First-principles data

formula; system; theory; remark; result
1,3-dimethylimidazol-2-ylidene adsorbed on α-cristobalite SiO2(101) with 2.4 OSiMe3 and 2.4 OH per nm²; associative (non-dissociative) adsorption at 0.61 nm⁻²; ωB97M-V//r2SCAN+rVV10; "not checked against measurements; distant slab atoms move, so it may depend on the cell's size; one of several forms of this termination"; adsorption energy (negative if bound) -1.07 eV
MoH2Cp2 adsorbed on Mo(110) precovered with 4.6 NH per nm²; 1.75 nm² cell; optB88-vdW//rev-vdW-DF2; the same calculation in rev-vdW-DF2 missed its lab check on clean surfaces; adsorption energy E_ads (negative = bound) -3.69 eV
RuO3 adsorbed on Ru(0001) precovered with 5.9 N per nm²; 1.02 nm² cell; rev-vdW-DF2; this method missed its lab check on clean surfaces; "adsorption energy E_ads (negative = bound) -3.55 eV; coverage-induced change in adsorption energy from the clean surface (positive if weaker) 1.38 eV"
H2O adsorbed on GaN(0001), with three Cl for every four top Ga atoms; coverage 0.95 per nm², intact; RPBE-D3//r2SCAN+rVV10; "not checked against measurements; distant slab atoms move, so it may depend on the cell's size; the slab has an unscreened polarization field"; adsorption energy (negative if bound) -0.69 eV
RuCp2 adsorbed on bare bixbyite Y2O3(111); associative (non-dissociative) adsorption at 0.52 nm⁻²; HSE06-D3//r2SCAN+rVV10; not checked against measurements; adsorption energy (negative if bound) -1.32 eV
octafluorocyclobutane adsorbed on bare monoclinic ZrO2(-111); coverage 0.75 per nm², intact; RPBE-D3//r2SCAN+rVV10; not checked against measurements; adsorption energy (negative if bound) -0.24 eV
HiPr-amd adsorbed on Co/Si-terminated CoSi(100); HiPr-amd: N,N'-diisopropylacetamidine; rev-vdW-DF2; this method missed its lab check; "adsorption energy E_ads (negative = bound) -1.94 eV; E_form (ref. CH4(g), NH3(g), H2(g)) 4.75 eV"
CH3CHCH2/Ir(111); -; RPBE//rev-vdW-DF2; the same calculation in rev-vdW-DF2 missed its lab check; "adsorption energy E_ads (negative = bound) -0.36 eV; ΔE_f [CH4(g)/H2(g) reference] 2.67 eV"